Relaxed structures from a DFT study of Ni substituting for Co at the Σ5 (310)[001] symmetric tilt grain boundary in fluorite CoSi2

They can include metastable forms and reference structures, such as a clean host or a free molecule. Learned potentials proposed many of the starting structures, and made any amorphous part.

A periodic cell (Co57NiSi116), relaxed in r2SCAN with the first 30 atoms held:
174
Lattice="10.6311 0 0 0 8.4046 0 0 0 24.8159" pbc="T T T"
Co 2.725 0.786 0.029
Si 3.656 7.072 0.006
Co 8.019 0.847 0.064
Si 0.061 6.964 0.959
Si 1.296 2.67 1.147
Si 9.299 2.707 1.142
Si 6.72 2.503 1.173
Si 3.938 2.69 1.153
Co 5.468 6.508 1.215
Co 7.831 4.404 1.833
Si 4.041 0.046 1.969
Si 6.635 0.032 1.978
Si 9.235 0.237 1.963
Si 1.421 0.259 1.953
Co 2.629 4.325 1.968
Co 8.079 4.057 22.852
Si 1.355 8.123 22.975
Si 9.35 8.109 22.986
Si 1.401 2.174 23.518
Si 9.254 2.189 23.509
Co 5.449 6.568 23.541
Si 6.733 2.352 23.583
Si 3.936 2.537 23.591
Co 0.077 6.292 23.7
Co 10.608 3.738 24.37
Si 6.377 4.64 24.621
Co 4.04 4.792 24.641
Si 8.87 5.306 24.746
Si 1.798 5.151 24.792
Si 7.248 7.15 24.793
Co 5.315 1.776 2.719
Co 10.606 1.854 2.803
Si 1.357 5.995 2.813
Si 9.258 6 2.775
Si 3.974 5.97 2.872
Si 6.68 6.008 3.002
Si 9.236 3.532 3.612
Co 2.655 7.718 3.631
Si 1.339 3.51 3.66
Si 3.984 3.473 3.665
Si 6.613 3.483 3.65
Co 8.002 7.726 3.669
Co 10.598 5.194 4.437
Si 1.316 0.989 4.489
Si 3.997 0.982 4.49
Si 6.623 0.978 4.5
Si 9.307 1.005 4.506
Co 5.304 5.149 4.554
Co 2.663 2.648 5.338
Co 7.948 2.667 5.316
Si 1.319 6.864 5.318
Si 3.979 6.864 5.337
Si 9.302 6.873 5.346
Si 6.637 6.874 5.367
Si 1.324 4.362 6.131
Si 9.286 4.356 6.144
Co 5.306 0.148 6.194
Co 10.627 0.144 6.17
Si 3.967 4.325 6.204
Si 6.644 4.338 6.214
Si 1.324 1.824 7.014
Si 9.283 1.83 7.014
Co 2.648 6.03 7.018
Co 7.972 6.038 7.027
Si 3.97 1.819 7.055
Si 6.64 1.827 7.051
Co 0.006 3.532 7.81
Si 1.322 7.713 7.83
Si 9.284 7.735 7.843
Co 5.311 3.522 7.906
Si 3.988 7.693 7.868
Si 6.619 7.695 7.889
Co 2.611 0.946 8.747
Si 1.299 5.23 8.673
Si 3.933 5.17 8.705
Si 6.695 5.164 8.704
Si 9.343 5.24 8.663
Co 7.962 0.963 8.757
Si 9.304 2.665 9.447
Si 1.302 2.682 9.501
Si 3.911 2.702 9.49
Si 6.667 2.728 9.597
Co 5.31 6.793 9.625
Co 10.627 7.015 9.559
Si 3.983 0.104 10.336
Si 6.608 0.105 10.376
Co 2.553 4.35 10.439
Co 8.15 4.365 10.375
Si 1.285 0.287 10.554
Si 9.283 0.277 10.552
Co 5.202 1.855 11.137
Si 1.384 6.214 11.107
Si 9.217 6.234 11.118
Si 6.699 5.921 11.18
Si 3.903 6.055 11.175
Co 10.564 2.103 11.284
Co 0.005 4.665 11.949
Si 4.184 3.741 12.199
Ni 6.557 3.661 12.244
Si 1.746 3.103 12.345
Si 3.398 1.251 12.386
Si 6.991 1.344 12.419
Si 8.836 3.222 12.392
Co 2.621 7.557 12.479
Co 7.913 7.626 12.45
Si 10.575 1.426 13.361
Si 1.323 5.689 13.549
Co 5.178 1.906 13.628
Si 9.328 5.726 13.554
Si 6.704 5.769 13.571
Si 3.916 5.896 13.581
Co 2.795 4.004 14.244
Co 7.973 4.077 14.37
Si 9.209 8.144 14.373
Si 1.393 8.16 14.375
Si 3.997 8.377 14.39
Si 6.591 8.369 14.382
Co 5.312 6.636 15.133
Si 1.369 2.403 15.178
Si 9.263 2.407 15.213
Co 0.018 6.541 15.211
Si 6.649 2.432 15.311
Si 3.953 2.402 15.415
Co 7.974 0.686 16.05
Si 1.394 4.872 16.024
Co 2.627 0.68 16.075
Si 4.013 4.924 16.062
Si 6.633 4.931 16.08
Si 9.277 4.892 16.064
Co 0.024 3.211 16.835
Si 1.321 7.399 16.911
Si 4.003 7.429 16.916
Si 6.628 7.425 16.906
Si 9.314 7.414 16.902
Co 5.317 3.257 16.981
Si 1.325 1.534 17.75
Si 9.309 1.542 17.73
Co 2.68 5.739 17.729
Co 7.962 5.756 17.746
Si 3.988 1.53 17.779
Si 6.648 1.542 17.756
Si 1.338 4.048 18.549
Si 9.302 4.043 18.535
Si 3.981 4.073 18.636
Si 6.654 4.087 18.624
Co 0.006 8.261 18.578
Co 5.322 8.259 18.609
Co 2.652 2.366 19.433
Co 7.979 2.382 19.43
Si 1.348 6.575 19.425
Si 9.303 6.582 19.421
Si 3.987 6.581 19.466
Si 6.66 6.591 19.47
Si 9.304 0.697 20.227
Co 10.617 4.871 20.214
Si 1.354 0.665 20.252
Si 4.007 0.713 20.303
Si 6.641 0.716 20.285
Co 5.313 4.895 20.336
Si 1.277 3.158 21.068
Si 3.923 3.244 21.112
Si 6.695 3.243 21.118
Si 9.331 3.174 21.087
Co 2.672 7.438 21.176
Co 8.028 7.466 21.161
Si 1.318 5.743 21.848
Si 6.733 5.71 21.9
Si 9.333 5.724 21.914
Co 10.63 1.367 21.961
Co 5.315 1.626 22.036
Si 3.958 5.66 22.059
Co 2.455 4.04 22.778
Si 4.029 8.316 22.784
Si 6.658 8.319 22.754

A periodic cell (Co57NiSi116), relaxed in r2SCAN with the first 30 atoms held:
174
Lattice="10.6311 0 0 0 8.4046 0 0 0 24.8159" pbc="T T T"
Co 2.725 0.786 0.029
Si 3.656 7.072 0.006
Co 8.019 0.847 0.064
Si 0.061 6.964 0.959
Si 1.296 2.67 1.147
Si 9.299 2.707 1.142
Si 6.72 2.503 1.173
Si 3.938 2.69 1.153
Co 5.468 6.508 1.215
Co 7.831 4.404 1.833
Si 4.041 0.046 1.969
Si 6.635 0.032 1.978
Si 9.235 0.237 1.963
Si 1.421 0.259 1.953
Co 2.629 4.325 1.968
Co 8.079 4.057 22.852
Si 1.355 8.123 22.975
Si 9.35 8.109 22.986
Si 1.401 2.174 23.518
Si 9.254 2.189 23.509
Co 5.449 6.568 23.541
Si 6.733 2.352 23.583
Si 3.936 2.537 23.591
Co 0.077 6.292 23.7
Co 10.608 3.738 24.37
Si 6.377 4.64 24.621
Co 4.04 4.792 24.641
Si 8.87 5.306 24.746
Si 1.798 5.151 24.792
Si 7.248 7.15 24.793
Co 5.315 1.774 2.719
Co 10.607 1.853 2.803
Si 1.356 5.992 2.814
Si 9.259 5.998 2.775
Si 3.976 5.967 2.873
Si 6.678 6.005 3.003
Si 9.235 3.53 3.612
Co 2.655 7.714 3.632
Si 1.341 3.507 3.659
Si 3.983 3.47 3.665
Si 6.614 3.48 3.65
Co 8.002 7.723 3.669
Co 10.598 5.189 4.437
Si 1.315 0.984 4.49
Si 3.997 0.978 4.49
Si 6.623 0.972 4.501
Si 9.308 1 4.505
Co 5.304 5.144 4.557
Co 2.663 2.643 5.338
Co 7.948 2.662 5.316
Si 1.319 6.859 5.32
Si 3.976 6.855 5.339
Si 9.302 6.868 5.345
Si 6.639 6.867 5.367
Si 9.288 4.349 6.146
Si 1.324 4.356 6.129
Co 5.304 0.138 6.192
Co 10.624 0.138 6.169
Si 3.971 4.317 6.207
Si 6.645 4.331 6.216
Si 1.325 1.812 7.013
Si 6.639 1.817 7.049
Si 9.28 1.82 7.013
Co 2.646 6.019 7.023
Co 7.976 6.033 7.027
Si 3.971 1.808 7.053
Co 0.011 3.522 7.808
Si 1.314 7.701 7.832
Co 5.317 3.508 7.911
Si 3.99 7.68 7.869
Si 6.616 7.682 7.89
Si 9.284 7.73 7.851
Co 2.61 0.929 8.742
Si 1.3 5.215 8.68
Si 3.937 5.154 8.702
Si 6.704 5.151 8.701
Si 9.347 5.23 8.662
Co 7.95 0.955 8.757
Si 9.299 2.648 9.427
Si 1.308 2.666 9.494
Si 3.911 2.681 9.482
Si 6.659 2.728 9.637
Co 5.313 6.77 9.627
Co 10.626 7.011 9.574
Si 3.972 0.08 10.337
Si 6.6 0.081 10.37
Co 2.571 4.328 10.438
Co 8.164 4.344 10.373
Si 1.278 0.286 10.554
Si 9.275 0.275 10.551
Co 5.183 1.827 11.136
Si 1.395 6.195 11.095
Si 9.199 6.222 11.106
Si 6.681 5.85 11.186
Si 3.9 6.045 11.177
Co 10.546 2.121 11.278
Ni 0.005 4.65 11.992
Co 6.582 3.609 12.248
Si 4.245 3.759 12.223
Si 1.775 3.064 12.334
Si 3.385 1.236 12.381
Si 6.971 1.319 12.41
Si 8.81 3.219 12.394
Co 7.911 7.611 12.444
Co 2.599 7.547 12.471
Si 10.568 1.448 13.355
Co 5.163 1.878 13.622
Si 1.342 5.749 13.564
Si 6.674 5.715 13.565
Si 9.291 5.789 13.567
Si 3.911 5.904 13.582
Co 2.761 4.026 14.241
Co 8.009 4.097 14.372
Si 1.392 8.196 14.37
Si 9.198 8.18 14.368
Si 3.989 8.375 14.392
Si 6.582 8.366 14.384
Co 5.31 6.635 15.131
Si 1.362 2.418 15.182
Si 9.271 2.422 15.22
Co 0.014 6.578 15.206
Si 6.646 2.457 15.273
Si 3.946 2.419 15.4
Co 7.967 0.708 16.042
Si 1.38 4.893 16.028
Co 2.624 0.696 16.075
Si 4.004 4.931 16.058
Si 6.643 4.941 16.075
Si 9.289 4.914 16.071
Co 0.025 3.224 16.847
Si 1.32 7.413 16.913
Si 4.002 7.441 16.912
Si 6.627 7.437 16.9
Si 9.307 7.433 16.902
Co 5.317 3.271 16.963
Si 6.643 1.558 17.746
Si 9.304 1.554 17.729
Co 2.678 5.753 17.727
Co 7.961 5.771 17.748
Si 1.325 1.545 17.752
Si 3.989 1.544 17.77
Si 9.297 4.055 18.538
Si 1.342 4.06 18.553
Si 3.982 4.082 18.628
Si 6.652 4.096 18.616
Co 0.003 8.272 18.577
Co 5.322 8.27 18.605
Co 2.656 2.375 19.431
Co 7.974 2.391 19.429
Si 1.345 6.584 19.425
Si 9.304 6.591 19.422
Si 3.988 6.59 19.463
Si 6.657 6.6 19.468
Si 1.355 0.673 20.25
Si 9.3 0.706 20.226
Co 10.617 4.878 20.215
Si 4.007 0.72 20.301
Si 6.64 0.723 20.282
Co 5.312 4.901 20.332
Si 1.277 3.163 21.067
Si 3.925 3.249 21.111
Si 6.692 3.249 21.117
Si 9.33 3.178 21.086
Co 2.672 7.443 21.174
Co 8.028 7.471 21.161
Si 1.32 5.747 21.848
Si 6.733 5.714 21.899
Si 9.331 5.728 21.914
Co 10.63 1.368 21.961
Co 5.315 1.629 22.035
Si 3.958 5.665 22.057
Co 2.455 4.042 22.777
Si 4.029 8.318 22.783
Si 6.657 8.321 22.754

A periodic cell (Co57NiSi116), relaxed in r2SCAN with the first 30 atoms held:
174
Lattice="10.6311 0 0 0 8.4046 0 0 0 24.8159" pbc="T T T"
Co 2.725 0.786 0.029
Si 3.656 7.072 0.006
Co 8.019 0.847 0.064
Si 0.061 6.964 0.959
Si 1.296 2.67 1.147
Si 9.299 2.707 1.142
Si 6.72 2.503 1.173
Si 3.938 2.69 1.153
Co 5.468 6.508 1.215
Co 7.831 4.404 1.833
Si 4.041 0.046 1.969
Si 6.635 0.032 1.978
Si 9.235 0.237 1.963
Si 1.421 0.259 1.953
Co 2.629 4.325 1.968
Co 8.079 4.057 22.852
Si 1.355 8.123 22.975
Si 9.35 8.109 22.986
Si 1.401 2.174 23.518
Si 9.254 2.189 23.509
Co 5.449 6.568 23.541
Si 6.733 2.352 23.583
Si 3.936 2.537 23.591
Co 0.077 6.292 23.7
Co 10.608 3.738 24.37
Si 6.377 4.64 24.621
Co 4.04 4.792 24.641
Si 8.87 5.306 24.746
Si 1.798 5.151 24.792
Si 7.248 7.15 24.793
Co 5.315 1.776 2.719
Co 10.606 1.854 2.803
Si 1.357 5.994 2.813
Si 9.258 6 2.775
Si 3.975 5.969 2.873
Si 6.678 6.007 3.002
Si 9.235 3.532 3.613
Co 2.655 7.717 3.631
Si 1.34 3.509 3.66
Si 3.984 3.472 3.665
Si 6.613 3.483 3.651
Co 8.001 7.726 3.668
Co 10.598 5.193 4.437
Si 1.315 0.988 4.49
Si 3.998 0.981 4.49
Si 6.622 0.977 4.502
Si 9.306 1.005 4.506
Co 5.303 5.148 4.556
Co 2.664 2.646 5.338
Co 7.946 2.666 5.318
Si 1.319 6.864 5.318
Si 3.978 6.862 5.338
Si 9.301 6.873 5.343
Si 6.635 6.874 5.365
Si 1.325 4.361 6.128
Si 9.285 4.355 6.144
Co 5.304 0.146 6.195
Co 10.623 0.144 6.169
Si 3.971 4.32 6.208
Si 6.642 4.335 6.217
Si 1.323 1.822 7.013
Si 9.28 1.83 7.017
Co 2.65 6.024 7.019
Co 7.97 6.04 7.021
Si 3.968 1.815 7.058
Si 6.639 1.825 7.054
Co 0.01 3.532 7.807
Si 1.323 7.708 7.819
Si 9.275 7.738 7.842
Co 5.311 3.513 7.917
Si 3.987 7.689 7.87
Si 6.617 7.692 7.892
Co 2.604 0.939 8.747
Si 1.298 5.23 8.676
Si 3.932 5.163 8.707
Si 6.695 5.163 8.695
Si 9.347 5.244 8.654
Co 7.955 0.966 8.765
Si 9.309 2.664 9.444
Si 1.3 2.679 9.501
Si 3.902 2.696 9.493
Si 6.662 2.74 9.638
Co 5.307 6.783 9.627
Co 10.63 7.031 9.551
Si 3.971 0.093 10.341
Si 6.598 0.091 10.371
Co 2.552 4.348 10.445
Co 8.157 4.37 10.358
Si 1.284 0.288 10.567
Si 9.279 0.28 10.559
Co 5.184 1.837 11.139
Si 1.375 6.214 11.103
Si 9.219 6.228 11.099
Si 6.686 5.87 11.175
Si 3.894 6.058 11.179
Co 10.566 2.103 11.285
Co 0.011 4.667 11.965
Si 4.249 3.762 12.218
Si 1.76 3.102 12.34
Si 8.833 3.233 12.331
Co 6.595 3.613 12.252
Si 3.381 1.252 12.388
Si 6.977 1.324 12.412
Co 7.909 7.606 12.45
Co 2.6 7.559 12.484
Si 10.56 1.456 13.367
Si 6.676 5.74 13.545
Si 9.339 5.772 13.535
Co 5.168 1.879 13.627
Si 1.326 5.7 13.551
Si 3.903 5.905 13.582
Co 2.792 4.006 14.245
Ni 7.997 4.087 14.356
Si 1.387 8.175 14.379
Si 9.209 8.159 14.365
Si 3.993 8.369 14.391
Si 6.586 8.357 14.379
Co 5.32 6.621 15.131
Si 1.374 2.408 15.184
Si 9.277 2.401 15.227
Co 0.013 6.554 15.212
Si 6.635 2.429 15.284
Si 3.951 2.401 15.409
Co 7.97 0.703 16.038
Si 1.394 4.88 16.023
Co 2.629 0.681 16.079
Si 4.007 4.923 16.062
Si 6.63 4.943 16.095
Si 9.301 4.912 16.084
Co 0.022 3.219 16.839
Si 1.32 7.402 16.913
Si 4.007 7.43 16.913
Si 6.631 7.436 16.904
Si 9.31 7.431 16.903
Co 5.328 3.264 16.965
Si 9.307 1.547 17.733
Co 2.681 5.743 17.728
Co 7.965 5.759 17.741
Si 1.325 1.539 17.75
Si 3.993 1.537 17.776
Si 6.647 1.546 17.754
Si 9.302 4.046 18.544
Si 1.34 4.053 18.551
Si 3.987 4.074 18.628
Si 6.653 4.089 18.625
Co 0.005 8.267 18.578
Co 5.323 8.263 18.608
Co 2.656 2.372 19.43
Co 7.977 2.385 19.43
Si 1.348 6.58 19.425
Si 9.305 6.586 19.421
Si 3.987 6.584 19.465
Si 6.662 6.594 19.467
Si 9.303 0.7 20.228
Co 10.619 4.875 20.216
Si 1.357 0.67 20.25
Si 4.008 0.716 20.302
Si 6.641 0.718 20.284
Co 5.313 4.897 20.333
Si 1.278 3.159 21.067
Si 3.925 3.247 21.111
Si 6.694 3.245 21.119
Si 9.332 3.176 21.087
Co 2.672 7.441 21.176
Co 8.029 7.467 21.16
Si 1.32 5.746 21.849
Si 6.733 5.711 21.899
Si 9.332 5.726 21.914
Co -0.001 1.367 21.961
Co 5.315 1.627 22.035
Si 3.958 5.662 22.058
Co 2.455 4.04 22.778
Si 4.029 8.317 22.784
Si 6.658 8.32 22.753

A periodic cell (Co57NiSi116), relaxed in r2SCAN with the first 30 atoms held:
174
Lattice="10.6311 0 0 0 8.4046 0 0 0 24.8159" pbc="T T T"
Co 2.725 0.786 0.029
Si 3.656 7.072 0.006
Co 8.019 0.847 0.064
Si 0.061 6.964 0.959
Si 1.296 2.67 1.147
Si 9.299 2.707 1.142
Si 6.72 2.503 1.173
Si 3.938 2.69 1.153
Co 5.468 6.508 1.215
Co 7.831 4.404 1.833
Si 4.041 0.046 1.969
Si 6.635 0.032 1.978
Si 9.235 0.237 1.963
Si 1.421 0.259 1.953
Co 2.629 4.325 1.968
Co 8.079 4.057 22.852
Si 1.355 8.123 22.975
Si 9.35 8.109 22.986
Si 1.401 2.174 23.518
Si 9.254 2.189 23.509
Co 5.449 6.568 23.541
Si 6.733 2.352 23.583
Si 3.936 2.537 23.591
Co 0.077 6.292 23.7
Co 10.608 3.738 24.37
Si 6.377 4.64 24.621
Co 4.04 4.792 24.641
Si 8.87 5.306 24.746
Si 1.798 5.151 24.792
Si 7.248 7.15 24.793
Co 5.314 1.776 2.72
Co 10.606 1.854 2.803
Si 1.357 5.995 2.814
Si 9.257 6.001 2.775
Si 3.973 5.971 2.872
Si 6.678 6.008 3.003
Si 9.236 3.534 3.612
Co 2.653 7.719 3.632
Si 1.338 3.511 3.661
Si 3.982 3.474 3.666
Si 6.611 3.484 3.65
Co 8 7.727 3.669
Co 10.597 5.196 4.437
Si 1.316 0.992 4.491
Si 3.994 0.985 4.491
Si 6.621 0.979 4.501
Si 9.305 1.007 4.505
Co 5.301 5.151 4.555
Co 2.662 2.652 5.342
Co 7.947 2.668 5.317
Si 1.316 6.867 5.321
Si 3.975 6.865 5.338
Si 9.3 6.877 5.345
Si 6.634 6.877 5.366
Si 1.319 4.362 6.135
Si 9.284 4.358 6.141
Co 5.302 0.15 6.194
Co 10.623 0.151 6.169
Si 3.97 4.324 6.211
Si 6.641 4.338 6.209
Si 1.318 1.83 7.017
Si 6.638 1.828 7.05
Si 9.278 1.834 7.016
Co 2.645 6.029 7.021
Co 7.968 6.043 7.026
Si 3.969 1.822 7.058
Co 10.629 3.54 7.819
Si 1.315 7.714 7.829
Si 9.275 7.75 7.842
Co 5.32 3.521 7.92
Si 3.985 7.693 7.87
Si 6.618 7.706 7.889
Si 9.345 5.255 8.647
Co 2.604 0.945 8.745
Si 1.3 5.231 8.68
Si 3.927 5.166 8.706
Si 6.673 5.184 8.673
Co 7.955 0.976 8.768
Si 1.298 2.682 9.509
Si 3.901 2.696 9.491
Si 9.319 2.653 9.452
Si 6.645 2.719 9.635
Co 5.311 6.785 9.624
Co 10.615 7.018 9.554
Si 3.966 0.092 10.343
Si 6.596 0.093 10.373
Co 2.555 4.348 10.445
Ni 8.146 4.366 10.377
Si 1.278 0.286 10.555
Si 9.274 0.282 10.566
Co 5.18 1.836 11.139
Si 1.377 6.214 11.102
Si 9.236 6.241 11.132
Si 6.672 5.894 11.197
Si 3.895 6.058 11.176
Co 10.561 2.103 11.294
Co 0.031 4.664 11.969
Co 6.602 3.611 12.224
Si 4.256 3.763 12.213
Si 1.763 3.092 12.339
Si 3.386 1.253 12.391
Si 6.977 1.331 12.411
Si 8.853 3.234 12.408
Co 7.904 7.614 12.437
Co 2.611 7.559 12.47
Si 10.579 1.427 13.368
Co 5.169 1.891 13.625
Si 1.335 5.696 13.554
Si 6.692 5.709 13.567
Si 9.335 5.726 13.56
Si 3.91 5.901 13.58
Co 2.799 3.999 14.242
Co 7.998 4.076 14.378
Si 9.209 8.141 14.364
Si 1.399 8.162 14.376
Si 3.998 8.369 14.389
Si 6.591 8.357 14.378
Co 5.316 6.625 15.129
Si 1.374 2.401 15.183
Si 9.272 2.404 15.22
Co 0.025 6.546 15.213
Si 6.654 2.433 15.288
Si 3.956 2.396 15.412
Co 7.975 0.683 16.041
Si 1.397 4.869 16.024
Co 2.632 0.676 16.079
Si 4.017 4.918 16.061
Si 6.645 4.928 16.079
Si 9.288 4.892 16.071
Co 0.032 3.207 16.844
Si 1.325 7.397 16.915
Si 4.01 7.425 16.914
Si 6.631 7.421 16.902
Si 9.316 7.413 16.9
Co 5.325 3.255 16.972
Si 6.652 1.539 17.748
Si 9.309 1.539 17.728
Co 2.685 5.737 17.727
Co 7.966 5.756 17.75
Si 1.33 1.53 17.752
Si 3.994 1.529 17.778
Si 9.305 4.041 18.537
Si 1.345 4.048 18.552
Si 3.987 4.069 18.631
Si 6.656 4.085 18.622
Co 0.007 8.259 18.578
Co 5.326 8.257 18.608
Co 2.658 2.365 19.433
Co 7.979 2.38 19.428
Si 1.351 6.574 19.425
Si 9.306 6.582 19.423
Si 3.99 6.58 19.465
Si 6.663 6.589 19.469
Si 9.306 0.697 20.226
Co 10.62 4.87 20.215
Si 1.356 0.665 20.252
Si 4.011 0.711 20.302
Si 6.642 0.715 20.283
Co 5.315 4.893 20.334
Si 1.279 3.157 21.067
Si 3.925 3.243 21.112
Si 6.697 3.242 21.117
Si 9.332 3.173 21.086
Co 2.674 7.437 21.175
Co 8.03 7.466 21.161
Si 1.32 5.744 21.849
Si 6.733 5.71 21.9
Si 9.334 5.724 21.913
Co 0 1.366 21.961
Co 5.317 1.626 22.036
Si 3.961 5.66 22.058
Co 2.456 4.04 22.777
Si 4.029 8.316 22.783
Si 6.659 8.319 22.753

A periodic cell (Co57NiSi116), relaxed in r2SCAN with the first 30 atoms held:
174
Lattice="10.6311 0 0 0 8.4046 0 0 0 24.8159" pbc="T T T"
Co 2.725 0.786 0.029
Si 3.656 7.072 0.006
Co 8.019 0.847 0.064
Si 0.061 6.964 0.959
Si 1.296 2.67 1.147
Si 9.299 2.707 1.142
Si 6.72 2.503 1.173
Si 3.938 2.69 1.153
Co 5.468 6.508 1.215
Co 7.831 4.404 1.833
Si 4.041 0.046 1.969
Si 6.635 0.032 1.978
Si 9.235 0.237 1.963
Si 1.421 0.259 1.953
Co 2.629 4.325 1.968
Co 8.079 4.057 22.852
Si 1.355 8.123 22.975
Si 9.35 8.109 22.986
Si 1.401 2.174 23.518
Si 9.254 2.189 23.509
Co 5.449 6.568 23.541
Si 6.733 2.352 23.583
Si 3.936 2.537 23.591
Co 0.077 6.292 23.7
Co 10.608 3.738 24.37
Si 6.377 4.64 24.621
Co 4.04 4.792 24.641
Si 8.87 5.306 24.746
Si 1.798 5.151 24.792
Si 7.248 7.15 24.793
Co 5.314 1.776 2.719
Co 10.606 1.853 2.803
Si 1.358 5.995 2.812
Si 9.257 6 2.773
Si 3.976 5.968 2.874
Si 6.677 6.006 3.003
Si 9.234 3.531 3.612
Co 2.655 7.718 3.631
Si 1.34 3.508 3.659
Si 3.984 3.473 3.667
Si 6.612 3.483 3.652
Co 7.999 7.727 3.668
Co 10.598 5.193 4.436
Si 1.315 0.989 4.49
Si 3.998 0.982 4.491
Si 6.62 0.977 4.504
Si 9.305 1.006 4.504
Co 5.303 5.149 4.56
Co 2.665 2.646 5.34
Co 7.944 2.665 5.319
Si 1.318 6.864 5.311
Si 3.976 6.862 5.34
Si 9.301 6.874 5.336
Si 6.635 6.875 5.367
Si 1.326 4.359 6.123
Si 9.283 4.354 6.138
Co 5.302 0.147 6.199
Co 10.622 0.146 6.169
Si 3.97 4.322 6.212
Si 6.641 4.336 6.221
Si 1.322 1.828 7.014
Si 9.28 1.837 7.018
Co 2.643 6.028 7.021
Co 7.973 6.042 7.024
Si 3.964 1.815 7.064
Si 6.641 1.824 7.061
Co 0.009 3.539 7.809
Si 1.338 7.721 7.797
Si 9.258 7.75 7.817
Co 5.313 3.511 7.922
Si 3.987 7.693 7.873
Si 6.615 7.696 7.894
Si 9.337 5.233 8.643
Si 1.307 5.218 8.666
Si 3.938 5.165 8.705
Si 6.694 5.165 8.699
Co 2.593 0.939 8.759
Co 7.964 0.964 8.775
Si 9.309 2.665 9.449
Si 1.293 2.682 9.509
Si 3.893 2.701 9.494
Ni 10.625 7.067 9.543
Si 6.671 2.749 9.648
Co 5.308 6.786 9.625
Si 3.976 0.096 10.34
Si 6.592 0.096 10.375
Co 2.543 4.364 10.436
Co 8.172 4.384 10.362
Si 1.306 0.315 10.613
Si 9.243 0.304 10.611
Co 5.18 1.844 11.134
Si 1.376 6.215 11.112
Si 9.217 6.233 11.127
Si 6.683 5.875 11.184
Si 3.896 6.062 11.177
Co 10.553 2.108 11.3
Co 0.016 4.673 11.965
Co 6.588 3.623 12.228
Si 4.246 3.768 12.206
Si 1.758 3.109 12.334
Si 3.384 1.261 12.386
Si 6.97 1.341 12.415
Si 8.828 3.258 12.377
Co 7.908 7.628 12.442
Co 2.599 7.566 12.473
Si 10.569 1.449 13.38
Co 5.16 1.9 13.624
Si 1.328 5.697 13.559
Si 6.689 5.718 13.562
Si 9.329 5.736 13.566
Si 3.905 5.906 13.58
Co 2.796 4.003 14.241
Co 7.995 4.08 14.375
Si 1.39 8.173 14.378
Si 9.208 8.152 14.37
Si 3.991 8.376 14.388
Si 6.588 8.363 14.378
Co 5.312 6.632 15.126
Si 1.372 2.408 15.189
Si 9.266 2.413 15.228
Co 0.021 6.553 15.215
Si 6.65 2.438 15.286
Si 3.952 2.401 15.414
Co 7.97 0.689 16.045
Si 1.393 4.875 16.027
Co 2.629 0.681 16.081
Si 4.015 4.924 16.06
Si 6.642 4.934 16.076
Si 9.285 4.897 16.071
Co 0.029 3.213 16.849
Si 1.324 7.401 16.916
Si 4.007 7.43 16.914
Si 6.627 7.425 16.902
Si 9.312 7.419 16.902
Co 5.323 3.26 16.971
Si 9.307 1.543 17.73
Co 2.684 5.74 17.728
Co 7.962 5.76 17.749
Si 1.327 1.534 17.755
Si 3.993 1.533 17.778
Si 6.648 1.544 17.75
Si 9.301 4.046 18.539
Si 1.344 4.051 18.555
Si 3.986 4.072 18.632
Si 6.654 4.088 18.621
Co 0.005 8.263 18.579
Co 5.324 8.26 18.608
Co 2.657 2.368 19.433
Co 7.977 2.383 19.43
Si 1.349 6.576 19.425
Si 9.305 6.584 19.423
Si 3.989 6.582 19.466
Si 6.661 6.592 19.47
Si 9.303 0.699 20.227
Co 10.618 4.873 20.216
Si 1.356 0.667 20.252
Si 4.009 0.714 20.303
Si 6.641 0.717 20.284
Co 5.314 4.895 20.334
Si 1.278 3.159 21.068
Si 3.925 3.245 21.112
Si 6.695 3.244 21.118
Si 9.331 3.175 21.087
Co 2.673 7.439 21.175
Co 8.029 7.467 21.162
Si 1.32 5.745 21.849
Si 6.733 5.71 21.9
Si 9.333 5.725 21.915
Co -0.001 1.367 21.961
Co 5.316 1.627 22.036
Si 3.959 5.661 22.058
Co 2.455 4.04 22.778
Si 4.029 8.317 22.784
Si 6.658 8.32 22.754
